DFT results

With PBE0-D3(BJ)//ωB97X-D3(BJ), we obtain for the gas-phase dissociative ionization e⁻ + AlCl2(NEtMe) → AlCl(NEtMe) + Cl⁺ + 2 e⁻ (remark: not checked against measurements) a thermochemical onset at 0 K of 17.93 eV.
Calculations on the electron-induced dipolar dissociation of gaseous HfOI2 into I⁻ and HfOI⁺ with B2GP-PLYP-D3(BJ)//ωB97X-D3(BJ) (remark: not checked against measurements) yield a thermochemical onset at 0 K of 8.17 eV.
With r2SCAN-D4//ωB97X-D3(BJ), we obtain for the gas-phase dissociative ionization e⁻ + SiHF2Cl → SiF2Cl⁺ + H + 2 e⁻ (remark: not checked against measurements) a thermochemical onset at 0 K of 12.60 eV.
Calculations on the gas-phase DEA reaction IrHCl2 + e⁻ → IrHCl⁻ + Cl with CCSD(T)//ωB97X-D3(BJ) (remark: not checked against measurements) yield a thermochemical onset at 0 K of 1.05 eV.